DFT results

A two-dimensional structure of ReMo2S5Se was studied in GGA-PBEsol, where its electronic density of states near the Fermi level (within about 0.2 eV) equals 0.480 states/eV per atom.